With DFT-PBEsol, we obtain for the Au_Pt defect in Cs3PtH5 (space group #127) (1 out of 4) a net μ_spin per cell of 0.986 μB and a max. atomic spin moment m_s of 0.058 μB.
With r2SCAN+SOC, we obtain for LaAgZn2 (space group Fm-3m) a DOS within ~0.2 eV of E_F of 0.381 states/eV per atom and a ⟨v_F⟩ of 4.769 10⁵ m/s.
Calculations on the (010) surface of TiTaNi2Si2 (space group Amm2) (3.9 Å film) with DFT-r2SCAN yield an electron work function of 4.53 eV.
With DFT-r2SCAN, we obtain for Al substituting for Ge in Pd6Ge2As (space group P31m) (1 in 12) an a of 6.774 Å, a c-axis lattice parameter of 3.428 Å, an average bond length at the dopant site (9 nearest neighbors) of 2.621 Å and a relative variation of the volume per atom of -0.006 %.